Calculated properties

Ca1 Pt1 Y1 Zn1 (space group #216)
functional: DFT-PBEsol
magnetization M: 0.00 μ_B/atom

Hg2 Se4 Sn1 (space group #111)
functional: DFT-HSE06
magnetization M: 0.00 μ_B/atom

Ru3 V4 W1 (space group #229)
functional: r2SCAN+rVV10
magnetization M: 0.16 μ_B/atom

Be2 Rh1 (space group #139)
functional: DFT-PBEsol
magnetization M: 0.00 μ_B/atom

Ba1 H8 Mg2 Ni1 (space group #164)
functional: r2SCAN+rVV10
magnetization M: 0.00 μ_B/atom

H4 Li3 Rh4 (space group #187)
functional: DFT-r2SCAN
magnetization M: 0.00 μ_B/atom

Bi2 Co1 Ir1 Zr2 (space group #115)
functional: r2SCAN+rVV10
magnetization M: 0.00 μ_B/atom

K2 O6 P1 Ta1 (space group #62)
functional: r2SCAN+rVV10
magnetization M: 0.00 μ_B/atom

Ca2Pb (space group Pnma)
functional: r2SCAN+rVV10
magnetization M: 0.00 μ_B/atom

NaBa3S3Cl (space group R3m)
functional: DFT-r2SCAN
magnetization M: 0.00 μ_B/atom

KHoTi2O6 (space group Pmn21)
functional: DFT-r2SCAN
remark: 4f moments left out
magnetization M: 0.00 μ_B/atom

K2 P2 Pd1 (space group #63)
functional: r2SCAN+rVV10
magnetization M: 0.13 μ_B/atom

BrCl (space group Cmcm)
functional: HSE06+D3
magnetization M: 0.00 μ_B/atom

In1 Pd2 Y1 (space group #225)
functional: DFT-PBEsol
magnetization M: 0.00 μ_B/atom

Zr2NbVSb2 (space group P-4m2)
functional: DFT-r2SCAN
magnetization M: 0.00 μ_B/atom

As1 Cu1 Te1 (space group #11)
functional: rev-vdW-DF2
magnetization M: 0.00 μ_B/atom